First-principles data

r²SCAN+rVV10 predicts that Hg1 K1 S3 Sb1 (C2/c) has an average partial charge on potassium by Bader partitioning of 0.82 e, an average partial charge on mercury by Bader partitioning of 0.61 e, an average partial charge on antimony by Bader partitioning of 1.16 e and an average partial charge on sulfur by Bader partitioning of -0.86 e.

DFT (r2SCAN) predicts that Ag1 F5 Zn1 (P1̄) has a formation energy per atom of -1.74 eV/atom.

DFT (r2SCAN) predicts that Ga2 Ir1 Ti1 (Cmcm) has an elastic constant C44 of 48.9 GPa, an elastic constant C55 of 86.8 GPa and an elastic constant C66 of 24.6 GPa.

r²SCAN+rVV10 gives Co1 Ni1 Se4 (P2/m) a V_zz at the Ni nucleus of 1.41 ×10²¹ V/m², an EFG asymmetry parameter η at the Ni site of 0.45, a Ni quadrupolar coupling constant C_Q (absolute value) of 5.51 MHz, a frequency of the uppermost Ni NQR line of 2.84 MHz, a V_zz at the Co nucleus of 2.36 ×10²¹ V/m² and an EFG asymmetry parameter η at the Co site of 0.15.

DFT (r2SCAN) predicts that Ag6 Mg1 Zn12 (R3̄m) has a maximum ρλ over the transport axes of 17.2 ×10⁻¹⁶ Ω m².

DFT (r2SCAN) predicts that Cu2 Mg1 Zr1 (P6₃/mmc) has an average volume per atom of 16.4 Å³/atom.

DFT (r2SCAN) predicts that Ag1 Hf1 Pd1 (C2/m) has a DOS at E_F with SOC of 0.33 per eV per atom.

DFT (r2SCAN) predicts that H1 K1 Na2 O2 (I4mm) has a Na quadrupolar coupling constant C_Q (absolute value) of 3.16 MHz, a frequency of the uppermost Na NQR line of 1.74 MHz, a V_zz at the H nucleus of 2.60 ×10²¹ V/m², an EFG asymmetry parameter η at the H site of 0.00, a H quadrupolar coupling constant C_Q (absolute value) of 0.180 MHz and a frequency of the uppermost H NQR line of 0.135 MHz.

DFT (r2SCAN) predicts that Cr2 Ga6 Hf3 (Pmmn) has a DOS at the Fermi level of 0.49 per eV per atom.

r²SCAN+U predicts that Co1 Ge1 O6 Y2 (P2₁/c) has an antiferromagnetic transition temperature of 4.6 K, a T_MFA of 8.8 K, an asymptotic Curie temperature of -17 K, a magnon bandwidth of 2.2 meV and a fastest spin-wave speed of 1.3 km/s.

DFT (r2SCAN) predicts that Al1 Au2 Sn1 (P2₁/m) has a hyperbolic bandwidth of 0.00 eV and a mean interband ε″ (800–2500 nm) of 66.

r²SCAN+rVV10 gives Br8 In3 K3 Pb1 (R3̄m) a formation energy per atom of -1.25 eV/atom.

r²SCAN+rVV10 gives Se1 Te2 (P6₃/mmc) (remark: metallic, and in good metals electrons carry most of the heat) a K/μ of 2.24, a longitudinal speed of sound of 3.80 km/s, a S-wave velocity V_S of 2.01 km/s, a mean sound speed of 2.25 km/s, a T_D of 219 K and a minimum lattice thermal conductivity κ_min of 0.47 W/m·K.

DFT (r2SCAN) gives Mn4 P2 U1 (P4₂/mnm) a calculated band gap with SOC of 0.00 eV.

DFT (r2SCAN) predicts that Co1 Ga1 Ru1 Si1 (F4̄3m) has a DOS at the Fermi level of 0.28 per eV per atom.

hybrid DFT (HSE06) gives SiBCNH₃Cl₅ (P2₁/m) a calculated smallest direct gap of 6.49 eV and a calculated band gap with SOC of 6.28 eV.